When the aqueous C2H5O2⁻ ion (singlet, protonated at alcohol O; ligand, in any protonation state: ethylene glycol) is calculated with B3LYP-D4/C-PCM with no outer waters, the O–H distance for the bond involving the most positive hydrogen atom is 0.982 Å and the zero point energy E_ZP is 187.2 kJ/mol.
When aqueous-phase [Mo(OH)(H2O)5]2+ (octahedral, spin multiplicity 4) is calculated with B3LYP-D4/C-PCM with no outer waters, the O–H distance for the bond involving the most positive hydrogen atom is 0.973 Å, the zero point energy E_ZP is 357.2 kJ/mol and the coordination number of Mo is 6.
We ran B3LYP-D4/C-PCM with no outer waters on [Co(C2H4NO2)(OH)(H2O)3](aq) (octahedral, quartet, ligand bound by 1 amine N and 1 carboxyl O; ligand, in any protonation state: glycinate) and found that its O–H distance for the bond involving the most positive hydrogen atom is 0.970 Å, its zero point energy E_ZP is 405.1 kJ/mol and its coordination number of Co is 6.
We ran B3LYP-D4/C-PCM with no outer waters on [SnF(H2O)3]+ in water (distorted seesaw, singlet) and found that its O–H distance for the bond involving the most positive hydrogen atom is 0.974 Å, its zero point energy E_ZP is 193.7 kJ/mol and its coordination number of Sn is 4.
We ran B3LYP-D4/C-PCM with no outer waters on Ga(C5H5N)(H2O)5³⁺ (aq) (octahedral, singlet, ligand bound by 1 ring N; ligand, in any protonation state: pyridine) and found that its O–H distance for the bond involving the most positive hydrogen atom is 0.974 Å, its zero point energy E_ZP is 573.6 kJ/mol and its coordination number of Ga is 6.
We ran B3LYP-D4/C-PCM with no outer waters on [Al(C6H6NO6)(H2O)2](aq) (octahedral, singlet, ligand bound by 1 amine N and 3 carboxyl O; ligand, in any protonation state: nitrilotriacetate) and found that its O–H distance for the bond involving the most positive hydrogen atom is 0.973 Å, its zero point energy E_ZP is 486.2 kJ/mol and its coordination number of Al is 6.
When [ScF2(H2O)4]+ in water (octahedral, S = 0) is calculated with B3LYP-D4/C-PCM with no outer waters, the O–H distance for the bond involving the most positive hydrogen atom is 0.971 Å, the zero point energy E_ZP is 261.1 kJ/mol and the coordination number of Sc is 6.
When [Ni(C6H8N3O2)(H2O)3]+ in water (octahedral, triplet, ligand bound by 1 amine N, 1 carboxyl O and 1 ring N, protonated at ring N; ligand, in any protonation state: L-histidinate) is calculated with B3LYP-D4/C-PCM with no outer waters, the O–H distance for the bond involving the most positive hydrogen atom is 0.971 Å, the zero point energy E_ZP is 592.8 kJ/mol and the coordination number of Ni is 6.
When aqueous [In(C2H7O7P2)(H2O)4]²⁺ (octahedral, singlet, ligand bound by 2 phosphoryl O, protonated at alcohol O and phosphoryl O ×3; ligand, in any protonation state: 1-hydroxyethane-1,1-diphosphonate) is calculated with B3LYP-D4/C-PCM with no outer waters, the O–H distance for the bond involving the most positive hydrogen atom is 0.975 Å, the zero point energy E_ZP is 575.0 kJ/mol and the coordination number of In is 6.
When [Zr(NO2)(OH)3(H2O)2](aq) (distorted octahedral, singlet, ligand bound by 1 O; ligand, in any protonation state: nitrite) is calculated with B3LYP-D4/C-PCM with no outer waters, the O–H distance for the bond involving the most positive hydrogen atom is 0.971 Å, the zero point energy E_ZP is 247.0 kJ/mol and the coordination number of Zr is 6.
We ran B3LYP-D4/C-PCM with no outer waters on aqueous [Ru(OH)4(H2O)2] (octahedral, triplet) and found that its O–H distance for the bond involving the most positive hydrogen atom is 0.972 Å, its zero point energy E_ZP is 272.6 kJ/mol and its coordination number of Ru is 6.
When aqueous [Sn(C2H4O7P2)(H2O)2]²⁻ (distorted seesaw, singlet, ligand bound by 2 phosphoryl O, protonated at alcohol O; ligand, in any protonation state: 1-hydroxyethane-1,1-diphosphonate) is calculated with B3LYP-D4/C-PCM with no outer waters, the O–H distance for the bond involving the most positive hydrogen atom is 0.970 Å, the zero point energy E_ZP is 352.1 kJ/mol and the coordination number of Sn is 4.